[r2SCAN+rVV10] CuAs4S3Cl [Pbcm, #57]: bulk modulus = 17 GPa